Computed values

HfZrO₄ (P1̄, no. 2), aluminum on the hafnium site, ordered phase of the alloy; DD-RSH-CAM (remark: this method missed its lab check); highest stable charge state 1 e; lowest stable defect charge state -1 e
GeSi₃ (P4̄m2, no. 115), tungsten on the silicon site, ordered alloy, Wyckoff 1c, site NN: 4 Si, d_avg = 2.36 Å; HSE06 (remark: a charge may not be stable; this method missed its lab check); highest stable charge state 0.00 e; lowest stable defect charge state -1 e
3C-SiC, manganese interstitial; HSE06 (remark: a lower state may be missing; a further charge may be stable; this method missed its lab check); highest stable charge state 2 e; lowest stable defect charge state 0.00 e
tungstenite (WS₂) (P6₃/mmc, no. 194), bismuth on the sulfur site; r2SCAN+rVV10 with HSE06 band edges (remark: this method missed its lab check); highest stable charge state 0.00 e; lowest stable defect charge state -1 e